formula & space group & case & functional & remark & result \\
\hline
NbC & Fm-3m, cubic & Bi diffusing by the vacancy mechanism, Nb-site substitutional–vacancy pair, vacancy also on the Nb site & r2SCAN & not checked against measurements; the host rearranges differently round the pair and the lone vacancy & vacancy–solute binding energy, positive for attraction 0.04 eV \\
unpassivated tetragonal W2N(001) slab with the β-Mo2N structure & - & ordered monolayer of the amine C12H27N (R-NH2 → RNH2*, R = dodecyl), 2-molecule cell, 3.64 molecules/nm² & rev-vdW-DF2 & this kind of calculation missed its lab check & SAM thickness (uncoated surface's top atom to molecules' top atom, H atoms excluded) 11.7 Å \\